Within ωB97M-V/SMD//B3LYP-D4, the second transition state in the aqueous cleavage of the Si-O bond of Si(CH3)2F-OSiH3 (a cluster model of a low-k organosilicate) by HF2⁻ (3 further explicit waters, etchant at 1 mol/L, associative path; at this point: Si-O breaks and H transfer) is found to have a WBI of the Si–O bond to the leaving group of 0.33, a central Si atomic charge (IAO) of 1.76 e and a charge of the departing O atom in the intrinsic atomic orbital basis of -0.92 e.
the second transition state in the aqueous cleavage of the Si-O bond of Si(OH)2F-OSi(OH)3 (a cluster model of SiO2) by water (helped by H2PO4⁻) (3 further explicit waters, etchant at 1 mol/L, associative path; at this point: 2 H transfers) was studied in ωB97M-V/SMD//B3LYP-D4, where its WBI of the Si–O bond to the leaving group equals 0.65, its central Si atomic charge (IAO) equals 1.91 e and its charge of the departing O atom in the intrinsic atomic orbital basis equals -1.03 e.
the first transition state in the aqueous cleavage of the Si-O bond of SiF3-OB(OH)3⁻ (a cluster model of borosilicate glass) by OH⁻ (3 further explicit waters, etchant at 1 mol/L, associative path; at this point: Si-O forms and H transfer) was studied in ωB97M-V/SMD//B3LYP-D4 (remark: continuum solvation is poor at so high a charge), where its WBI of the Si–O bond to the leaving group equals 0.89, its central Si atomic charge (IAO) equals 2.06 e, its charge of the departing O atom in the intrinsic atomic orbital basis equals -0.92 e and its Wiberg index of the developing Si···O bond equals 0.12.
Within ωB97M-V/SMD//B3LYP-D4, the first transition state in the aqueous cleavage of the Si-O bond of Si(OH)3-OSi(OH)3 (a cluster model of SiO2) by two HF (3 further explicit waters, etchant at 1 mol/L, its parts already together, associative path; at this point: Si-F forms) is found to have a WBI of the Si–O bond to the leaving group of 0.69, a central Si atomic charge (IAO) of 1.92 e, a charge of the departing O atom in the intrinsic atomic orbital basis of -1.02 e and a Wiberg index of the developing Si···F bond of 0.24.